| Crystal | System | Functional | Result |
|---|---|---|---|
| gaseous SiCl(NHMe)⁺ | doublet, cation of: chloro(methylamido)silicon | ωB97X-D3(BJ) | Hirshfeld charge of the silicon atom 0.69 e; Hirshfeld charge of the chlorine atom 0.10 e; Hirshfeld charge on the methylamido ligand 0.21 e; spin population (Hirshfeld) of the silicon atom 0.76; spin population (Hirshfeld) of the chlorine atom 0.15; Hirshfeld spin population on the methylamido ligand 0.10 |
| gaseous SiF2I | name: difluoroiodosilyl radical | ωB97X-D3(BJ) | Hirshfeld charge of the silicon atom 0.40 e; Hirshfeld atomic charge of each F -0.19 e; Hirshfeld charge of the iodine atom -0.03 e; spin population (Hirshfeld) of the silicon atom 0.67; integrated spin density on each F atom (Hirshfeld partitioning) 0.06; spin population (Hirshfeld) of the iodine atom 0.21 |
| gaseous SiH2Ph⁺ | singlet, cation of: dihydrido(phenyl)silicon | ωB97X-D3(BJ) | Hirshfeld charge of the silicon atom 0.69 e; Hirshfeld charge q per single-atom H ligand on the central Si 0.00 e; Hirshfeld charge on the phenyl ligand 0.31 e |
| gaseous SiMe3I | name: iodotrimethylsilane | ωB97X-D3(BJ) | Hirshfeld charge of the silicon atom 0.35 e; net Hirshfeld charge of each methyl (CH3) ligand -0.07 e; Hirshfeld charge of the iodine atom -0.14 e |
| gaseous SiF2(NCO)⁺ | singlet, cation of: difluoro(isocyanato)silicon | ωB97X-D3(BJ) | Hirshfeld charge of the silicon atom 1.02 e; Hirshfeld atomic charge of each F -0.08 e; Hirshfeld charge on the isocyanato ligand 0.13 e |
| gaseous Si(NsBu2)⁺ | singlet, cation of: (di-sec-butylamido)silicon | ωB97X-D3(BJ) | Hirshfeld charge of the silicon atom 0.54 e; Hirshfeld charge on the di-sec-butylamido ligand 0.46 e |
| gaseous Si(NHtBu) | name: (tert-butylamido)silicon | ωB97X-D3(BJ) | Hirshfeld charge of the silicon atom 0.04 e; Hirshfeld charge on the tert-butylamido ligand -0.04 e; spin population (Hirshfeld) of the silicon atom 0.87; Hirshfeld spin population on the tert-butylamido ligand 0.13 |
| gaseous SiMe2(OiPr)⁻ | singlet, anion of: isopropoxodimethylsilicon | ωB97X-D3(BJ) | Hirshfeld charge of the silicon atom -0.09 e; lowest Hirshfeld charge on a single methyl ligand -0.27 e; most positive methyl ligand charge (Hirshfeld) -0.26 e; q_Hirshfeld(OiPr) -0.37 e |
| gaseous Si(tBu)Cl2 | name: (tert-butyl)dichlorosilicon | ωB97X-D3(BJ) | Hirshfeld charge of the silicon atom 0.28 e; sum of Hirshfeld atomic charges over the CMe₃ group -0.02 e; Hirshfeld atomic charge of each Cl -0.13 e; spin population (Hirshfeld) of the silicon atom 0.68; Hirshfeld spin population on the tert-butyl ligand 0.13; integrated spin density on each Cl atom (Hirshfeld partitioning) 0.10 |
| gaseous SiClBr⁺ | doublet, cation of: bromochlorosilylene | ωB97X-D3(BJ) | Hirshfeld charge of the silicon atom 0.64 e; Hirshfeld charge of the chlorine atom 0.14 e; Hirshfeld charge of the bromine atom 0.22 e; spin population (Hirshfeld) of the silicon atom 0.65; spin population (Hirshfeld) of the chlorine atom 0.15; spin population (Hirshfeld) of the bromine atom 0.20 |
| gaseous SiCl2(SH) | name: dichloro(sulfanyl)silicon | ωB97X-D3(BJ) | Hirshfeld charge of the silicon atom 0.25 e; Hirshfeld atomic charge of each Cl -0.10 e; Hirshfeld charge q(SH) -0.03 e; spin population (Hirshfeld) of the silicon atom 0.64; integrated spin density on each Cl atom (Hirshfeld partitioning) 0.10; Hirshfeld spin population on the sulfanyl ligand 0.15 |
| gaseous SiH3(Me-amd) | name: (N,N'-dimethylacetamidinato)silane | ωB97X-D3(BJ) | Hirshfeld charge of the silicon atom 0.32 e; min. Hirshfeld charge, single terminal H on central Si -0.10 e; highest Hirshfeld charge on a terminal H atom bonded to the central Si -0.08 e; Hirshfeld charge on the N,N'-dimethylacetamidinato ligand -0.06 e |